crystal  symmetry  case  functional  remark  result  experiment
Ca2In2S5  P-3m1  -  HSE06+D3  -  frequency of the lowest Γ-point optical mode (negative values denote imaginary frequencies) 23.13 1/cm  -
tetragonal Ag-Cu compound AgCu$_{8}$  I4/mmm, no. 139  under biaxial strain of +2.4% in the (001) plane  EAM (force field)  -  frequency of the lowest Γ-point optical mode (negative values denote imaginary frequencies) 60.64 1/cm  -
monoclinic Ca$_{2}$HfZrSbP$_{3}$  Pm, no. 6  under biaxial strain of +1% in the (001) plane  DFT-r2SCAN  -  frequency of the lowest Γ-point optical mode (negative values denote imaginary frequencies) 75.83 1/cm  -
MoSi2-type Ti2Pd  I4/mmm  -2.25% uniaxial strain along [100]  DFT-HSE06  -  frequency of the lowest Γ-point optical mode (negative values denote imaginary frequencies) 148.9 1/cm  -
KSnH  Ama2  -  DFT-HSE06  -  frequency of the lowest Γ-point optical mode (negative values denote imaginary frequencies) 17.77 1/cm  -
Zr4AgSnC2  P-6m2  -  DFT-PBEsol  -  frequency of the lowest Γ-point optical mode (negative values denote imaginary frequencies) 54.28 1/cm; phonon-induced electrical resistivity parallel to the basal plane at 300 K 27.16 μΩ·cm; electronic mean free path at T = 300 K 4.708 nm  -
B2GaAl2N5  I-4m2  -  DFT-PBEsol  -  frequency of the lowest Γ-point optical mode (negative values denote imaginary frequencies) 164.1 1/cm; ⟨ε$_{∞}$⟩ 5.058; isotropically averaged refractive index n(λ → ∞) 2.249; signed birefringence (n$_{ε}$ − n$_{ω}$) 0.003  -
hexagonal Zr-Ni-Hg compound ZrNi$_{2}$Hg$_{3}$  P6/mmm, no. 191  -  PET-OMat-S (machine-learned potential)  -  frequency of the lowest Γ-point optical mode (negative values denote imaginary frequencies) -60.37 1/cm  -
BaGa  R-3m  +3% uniaxial strain along [11-20]  BEEF-vdW  -  frequency of the lowest Γ-point optical mode (negative values denote imaginary frequencies) 40.12 1/cm  -
orthorhombic yttrium scandium gallium nitride YSc$_{2}$GaN$_{4}$  Cmmm, no. 65  -  DFT-PBEsol  -  frequency of the lowest Γ-point optical mode (negative values denote imaginary frequencies) 60.91 1/cm  -
β-Al2TiO5  Cmcm  -  DFT-r2SCAN  -  frequency of the lowest Γ-point optical mode (negative values denote imaginary frequencies) 166.6 1/cm; average lattice thermal conductivity at 300 K 12.84 W m-1 K-1; mean phonon thermal conductivity κ$_{ph}$ at 300 K, excluding phonon-isotope scattering 12.88 W m-1 K-1  thermal conductivity 2 W/(m K) (tialite, ceramic, sintered at 1500 C, density only 2.9-3.0 g/cm3)
trigonal BAl$_{3}$N$_{3}$Sb  P3m1, no. 156  -  rVV10  -  frequency of the lowest Γ-point optical mode (negative values denote imaginary frequencies) 43.90 1/cm  -
orthorhombic La-Ni-Ga compound LaNi$_{4}$Ga  Cmmm, no. 65  -  DFT-PBEsol  -  frequency of the lowest Γ-point optical mode (negative values denote imaginary frequencies) 97.65 1/cm; λ 0.152; electronic mean free path at T = 300 K 11.96 nm  -
rhombohedral ordered AlAs$_{0.8}$Sb$_{0.2}$  R3m, no. 160  lattice fixed to that of Ga$_{5}$As$_{4}$Sb  GFN1-xTB (tight binding)  -  frequency of the lowest Γ-point optical mode (negative values denote imaginary frequencies) 27.53 1/cm  -
cubic titanium trialuminide  Pm$\bar{3}$m, no. 221  lattice fixed to that of TiRu$_{3}$  DFT-r2SCAN  -  frequency of the lowest Γ-point optical mode (negative values denote imaginary frequencies) 314.1 1/cm  -
LiZnAsO4  I-4  on the lattice of LiZnPO4  AM05  -  frequency of the lowest Γ-point optical mode (negative values denote imaginary frequencies) 152.2 1/cm  -
orthorhombic La-Zn-In compound LaZn$_{4}$In  Cmmm, no. 65  -  DFT-HSE06  -  frequency of the lowest Γ-point optical mode (negative values denote imaginary frequencies) 57.96 1/cm  -
tetragonal iron gallium telluride FeGa$_{2}$Te$_{4}$  P$\bar{4}$2m, no. 111  -3.6% uniaxial deformation along [001], cell otherwise fixed  PET-OMat-S (machine-learned potential)  not the ground state  frequency of the lowest Γ-point optical mode (negative values denote imaginary frequencies) 54.12 1/cm  -
tetragonal cesium rubidium magnesium arsenide CsRbMg$_{2}$As$_{2}$  P4mm, no. 99  -  PET-MAD-S 1.6 (machine-learned potential)  -  frequency of the lowest Γ-point optical mode (negative values denote imaginary frequencies) 61.99 1/cm; average lattice thermal conductivity at 300 K 2.317 W m-1 K-1; lattice thermal conductivity perpendicular to the c axis at 300 K 3.142 W m-1 K-1; lattice thermal conductivity in the c direction at 300 K 0.666 W m-1 K-1; mean phonon thermal conductivity κ$_{ph}$ at 300 K, excluding phonon-isotope scattering 2.354 W m-1 K-1  -
tetragonal ordered GeSe$_{0.25}$Te$_{0.75}$  P4/mmm, no. 123  -  DFT-PBEsol  -  frequency of the lowest Γ-point optical mode (negative values denote imaginary frequencies) -99.97 1/cm  -
orthorhombic CuGaSeTe  I2$_{1}$2$_{1}$2$_{1}$, no. 24  under biaxial strain of +1.6% in the (100) plane  DFT-r2SCAN  -  frequency of the lowest Γ-point optical mode (negative values denote imaginary frequencies) 61.06 1/cm  -
trigonal Hf$_{3}$TeSe$_{5}$  P31m, no. 157  -  r2SCAN+D3(BJ)  -  frequency of the lowest Γ-point optical mode (negative values denote imaginary frequencies) 56.58 1/cm  -
tetragonal Ru-Pt compound RuPt  P4/mmm, no. 123  shear strain of +2.25% between the [100] and [001] directions  GAM  -  frequency of the lowest Γ-point optical mode (negative values denote imaginary frequencies) 166.8 1/cm  -
La2Pd2O3N  Fmmm  -  DFT-PBEsol  -  frequency of the lowest Γ-point optical mode (negative values denote imaginary frequencies) -318.0 1/cm  -
hexagonal yttrium niobium nitride YNbN$_{2}$  P6$_{3}$/mmc, no. 194  under biaxial strain of +1.5% in the (0001) plane  HISS  -  frequency of the lowest Γ-point optical mode (negative values denote imaginary frequencies) 120.0 1/cm  -
orthorhombic NaScSeTe  I2$_{1}$2$_{1}$2$_{1}$, no. 24  -  DFT-PBEsol  -  frequency of the lowest Γ-point optical mode (negative values denote imaginary frequencies) 44.88 1/cm; ⟨ε$_{∞}$⟩ 6.128; isotropically averaged refractive index n(λ → ∞) 2.475  -
monoclinic Ag-Al compound AgAl$_{5}$  P2/m, no. 10  -  PET-OMat-S (machine-learned potential)  -  frequency of the lowest Γ-point optical mode (negative values denote imaginary frequencies) 77.22 1/cm  -
tetragonal palladium silicide PdSi$_{2}$  I4/mcm, no. 140  lattice fixed to that of CoSi$_{2}$  HSEsol  -  frequency of the lowest Γ-point optical mode (negative values denote imaginary frequencies) -69.37 1/cm  -
ottemannite tin sesquisulfide  -  under biaxial strain of -1.5% in the (001) plane  r2SCAN+rVV10  -  frequency of the lowest Γ-point optical mode (negative values denote imaginary frequencies) 34.46 1/cm  -
TaAg2Ga3  P4mm  -  DFT-r2SCAN  -  frequency of the lowest Γ-point optical mode (negative values denote imaginary frequencies) -26.44 1/cm  -
trigonal V-Os compound V$_{2}$Os  P$\bar{3}$m1, no. 164  -  DFT-HSE06  -  frequency of the lowest Γ-point optical mode (negative values denote imaginary frequencies) 172.7 1/cm  -
SrMo2O4  I41/amd  -  DFT-r2SCAN  -  frequency of the lowest Γ-point optical mode (negative values denote imaginary frequencies) -116.3 1/cm  -